Simulation summary

Q: What does rev-vdW-DF2 give for the PtI2/Pt(111) adsorption system?
A: The vibrational zero-point energy change accompanying adsorption is 0.02 eV, the net QTAIM charge on the adsorbate is 0.13 e, the ΔWF on adsorption, 1.29 nm² per adsorbate is -0.53 eV and the highest unscaled harmonic adsorbate frequency ω_max is 158 cm-1.

Task: estimate the rev-vdW-DF2 result for the CH3NCH2 adsorbate on the Al/Ru-terminated RuAl(110) facet.
Answer: vibrational zero-point energy change accompanying adsorption -0.01 eV, net QTAIM charge on the adsorbate -0.76 e, ΔWF on adsorption, 1.01 nm² per adsorbate -0.61 eV and highest unscaled harmonic adsorbate frequency ω_max 2990 cm-1